DFT results

formula & symmetry & system & method & remark & result & observed \\
\hline
VAu$_2$ & No. 139 & - & LDA & not the ground state & density of states within about 0.2 eV of the Fermi energy 1.079 states/eV per atom; Fermi velocity averaged over the Fermi surface 1.994 10⁵ m/s; spin polarization near E$_F$ 66.60 %; maximum site-projected spin moment 1.236 μ_B & - \\
In$_2$Al$_2$As$_3$Bi & No. 160 & - & MS1 & - & density of states within about 0.2 eV of the Fermi energy 0.104 states/eV per atom & - \\
In$_4$Ga$_3$AlAs$_8$ & No. 115 & - & sX-LDA & - & calculated minimum direct energy gap 0.532 eV & - \\
ordered In$_{0.5}$Ga$_{0.5}$P & No. 156 & -2.25% uniaxial strain along [1-100], other dimensions held & EV93 & - & calculated E$_{gap}$ 1.2 eV & unstrained In0.5Ga0.5P (alloy, F-43m): band gap = 1.9 eV (298 K, direct, random alloy (disordered Ga/In)) \\